Simulation summary

Calculations on a Te(W) center in huanzalaite (magnesium wolframate) (1 out of 4) with DFT (r2SCAN) yield a lattice constant a of 4.681 Å, a unit-cell parameter b of 5.662 Å, a c lattice constant of 4.957 Å, a ⟨d⟩ from the doped site to its 6 NNs of 1.938 Å and a change in cell volume per atom of 0.035 %.
Calculations on Zr substituting for Ta (site 2 of 3) in TiTa3Mo4 (space group P4/mmm) (1 in 12) with DFT (r2SCAN) yield an energy of substitution of 0.78 eV.
With hybrid DFT (HSE06), we obtain for ordered In0.4Ga0.2Al0.4Sb(100) (space group I-4m2, #119) (4.5-Å-thick slab) an average nearest-neighbor distance ⟨dNN⟩ of 2.671 Å, a slab thickness between the outermost nuclei of 3.458 Å and a minimum atomic pair distance r_min of 2.606 Å.
Calculations on a Sr(Lu) center in M'-lutetium orthotantalate (space group P2/c, #13) (1 out of 4) with GAM (remark: doubtful: it includes the strain energy of another functional's geometry) yield an energy of substitution of 3.59 eV.
Calculations on a Sb(Pt) center in Sr3ZnPtO6 (space group R-3c, #167) (1 out of 4) with DFT (LDA) (remark: doubtful: it includes the strain energy of another functional's geometry) yield an energy of substitution of 0.49 eV.
With r2SCAN+D3(BJ)-ATM, we obtain for a neutral As(i) center in ordered In0.75Al0.25As (space group R3m, #160) (supercell size: 48 atoms) (remark: doubtful) a total spin moment per cell of 0.333 μ_B and a largest local magnetic moment (spin contribution) of 0.061 μ_B.
With DFT (PBEsol), we obtain for SrCa2Ga9 (space group R-3m) a formation enthalpy of -0.38 eV per atom.
Calculations on a neutral V(F) center in AgTeF6 (space group Fm-3m, #225) (32-atom host supercell, chemical potentials taken from the elemental phases) with r2SCAN+SOC yield a formation enthalpy of 1.77 eV.
With HSE12s, we obtain for a neutral Sb(i) center in In7As2Sb5 (space group P1, #1) (supercell size: 42 atoms) a largest local magnetic moment (spin contribution) of 0.254 μ_B.
With MACE-MPA-0 (machine-learned potential), we obtain for a neutral V(Bi) center (site 1 of 2) in BaBi4O6Cl2 (space group I4/mmm, #139) (26-atom host supercell, chemical potentials taken from the elemental phases) (remark: doubtful: it includes the strain energy of another functional's geometry) a formation enthalpy of 3.80 eV.
With PET-OMat-S (machine-learned potential), we obtain for YCo9Si2 (space group I41/amd, #141) a formation enthalpy of -0.32 eV per atom.
Calculations on a Ti(Ta) center (12-fold site) in Ta3B2 (space group P4/mbm, #127) (1 out of 18) with hybrid DFT (HSE06) yield a density of states within about 0.4 eV of the Fermi energy of 0.253 states/eV per atom.
With DFT (PBEsol), we obtain for an atomically thin sheet of Zr3Se4Te2 a density of states within about 0.4 eV of the Fermi energy of 0.244 states/eV per atom.
Calculations on ordered Ta0.125Nb0.875N (space group P-6m2, #187) with optB88-vdW yield a density of states within about 0.4 eV of the Fermi energy of 0.204 states/eV per atom.
Calculations on an Al(Fe) center (15-fold site) in xifengite (Fe5Si3) (1 out of 20) with hybrid DFT (HSE06) yield a density of states within about 0.4 eV of the Fermi energy of 0.223 states/eV per atom, an electron spin polarization in an energy window around EF of -21.61 % and a largest local magnetic moment (spin contribution) of 2.721 μ_B.
With DFT (r2SCAN), we obtain for NbNi2Al(110) (space group P4/mmm, #123) (13.7-Å-thick slab) a work function φ of 4.43 eV.
Calculations on the (11-20) surface of MgLuAlO4 (space group R3m) (8.4 Å film) with r2SCAN+D3(BJ) yield a surface energy of 1.50 J m-2.
With GFN1-xTB (tight binding), we obtain for a neutral Br(I) center in Cu2HgBr3I (space group Cm, #8) (supercell size: 35 atoms) a calculated largest spacing between adjacent energy levels near the Fermi level of 2.576 eV and a calculated HOMO-LUMO gap of 2.576 eV.
Calculations on a neutral V(Ni) center (next to 4 Fe and 8 Pt) in Fe2Pt4Ni3 (space group C2/m, #12) (supercell size: 36 atoms) with DFT (r2SCAN) yield an average outward displacement of the defect's nearest neighbors of -0.021 Å and a displacement d_max of the most displaced host atom of 0.048 Å.
With PBEsol+DMFT, we obtain for a neutral v(Ir) center (site 2 of 3) in La2VIr4Si3 (space group P-4m2, #115) (supercell size: 30 atoms) a largest long-lived d-shell local moment in the paramagnetic state of 0.594 μ_B and a maximum short-time (τ = 0) d-shell moment of 1.884 μ_B.
With DD-RSH-CAM+SOC, we obtain for ordered ZnS0.2Te0.1Se0.7 (space group P1, #1) (near configuration) a calculated largest spacing between adjacent energy levels near the Fermi level of 2.534 eV and a calculated HOMO-LUMO gap of 2.534 eV.
Calculations on a neutral Ca(Mg) center in CaMgIn (space group P31m, #157) (supercell size: 27 atoms) with hybrid DFT (HSE06) yield a density of states within about 0.4 eV of the Fermi energy of 0.482 states/eV per atom.
Calculations on a neutral Hg(i) center in ordered Cd0.625Hg0.375S0.5Se0.5 (space group R3m, #160) (supercell size: 48 atoms) with DFT (PBEsol) yield a calculated HOMO-LUMO gap of 0.079 eV.
With DFT (LDA), we obtain for a Hg(Ga) center in ordered In0.75Ga0.25P0.75As0.25 (space group Amm2, #38) (1 out of 4) (remark: doubtful: it includes the strain energy of another functional's geometry) an energy of substitution of 1.43 eV.
With mBEEF, we obtain for VGeO4(110) (space group I41md, #109) (8.9-Å-thick slab) a largest local magnetic moment (spin contribution) of 1.172 μ_B.
Calculations on HgZn2Se3(010) (space group Cc, #9) (6.2-Å-thick slab) with HSE03 yield a calculated smallest valence-to-conduction band gap at the same k-point of 2.112 eV.
With PBEsol+D3, we obtain for ordered ZnS0.8Te0.2 (space group I-4, #82) an electron effective mass m* of 0.14 m_e.
With DFT (r2SCAN), we obtain for a neutral S(Rh) center in RhBiS2 (space group R-3m, #166) (supercell size: 28 atoms) a density of states within about 0.4 eV of the Fermi energy of 0.255 states/eV per atom.
With PBEsol+DMFT, we obtain for Ti2NiZn5 (space group I4/mmm, #139) a largest long-lived d-shell local moment in the paramagnetic state of 0.412 μ_B, a maximum short-time (τ = 0) d-shell moment of 1.754 μ_B and a ratio of the quasiparticle effective mass to the band mass of 1.394.
With DFT (PBEsol), we obtain for a neutral V(Pd) center (10-fold site) in LaYPd4Al2 (space group P-6m2, #187) (supercell size: 32 atoms) a density of states within about 0.4 eV of the Fermi energy of 0.568 states/eV per atom.
With DFT (r2SCAN), we obtain for YAl (space group Pm-3m) a lattice constant a of 3.601 Å, a D_calc of 4.120 g/cm^3, an average nearest-neighbor distance ⟨dNN⟩ of 3.119 Å and a mean bond length at the Y site for 8-fold coordination of 3.119 Å. When it is measured, a = 3.754 Å (CsCl type, 298 K). When YAl (Cmcm) is measured, the density is 3.921 g/cm³ (X-ray density).
With DFT (r2SCAN), we obtain for UGe3(111) (space group Pm-3m, #221) (4.8-Å-thick slab) an average nearest-neighbor distance ⟨dNN⟩ of 2.937 Å, a slab thickness between the outermost nuclei of 2.510 Å and a minimum atomic pair distance r_min of 2.930 Å.